Computed values

- wurtzite GaN (P63mc), vacancy of Ga, charge -1, spin 1, about Cs symmetry, nucleus: Ga with 4 N at 1.92 to 1.95 Å, 1.93 Å from the atom with the most spin, mean of 2 alike: HSE (remark: the isotropic part lacks core polarization) principal ⁶⁹Ga hyperfine value (smallest in size) -45.5 MHz, principal ⁶⁹Ga hyperfine value (middle in size) -49.7 MHz, principal ⁶⁹Ga hyperfine value (largest in size) -51.2 MHz
- zinc blende gallium(III) arsenide, v_Ga center, charge 0, spin 3/2, about C3v symmetry, nucleus: Ga with 4 As at 2.45 to 2.46 Å, 6.19 Å from the atom with the most spin, mean of 3 alike: HSE (remark: rough, as it's sensitive to the k-mesh; the isotropic part lacks core polarization) principal ⁶⁹Ga hyperfine value (smallest in size) 4.65 MHz, principal ⁶⁹Ga hyperfine value (middle in size) 4.74 MHz, principal ⁶⁹Ga hyperfine value (largest in size) 7.76 MHz
- IGZO (InGaZnO4) (P2/m), v_Ga center, Ga and Zn ordered in rows, charge -2, spin 1/2, about Cs symmetry, nucleus: Ga with 5 O at 1.81 to 2.15 Å, 2.15 Å from the atom with the most spin: HSE (remark: this charge is never the stable one; a lower, rearranged state exists; the state is in doubt; the isotropic part lacks core polarization) principal ⁶⁹Ga hyperfine value (smallest in size) -52.4 MHz, principal ⁶⁹Ga hyperfine value (middle in size) -53.2 MHz, principal ⁶⁹Ga hyperfine value (largest in size) -55.3 MHz
- monoclinic gallia, C_i center, charge +3, spin 1/2, about Cs symmetry, nucleus: Ga with 6 O at 1.87 to 2.16 Å, 2.56 Å from the atom with the most spin: HSE (remark: this charge is never the stable one; the isotropic part lacks core polarization) principal ⁶⁹Ga hyperfine value (smallest in size) 119 MHz, principal ⁶⁹Ga hyperfine value (middle in size) 119 MHz, principal ⁶⁹Ga hyperfine value (largest in size) 127 MHz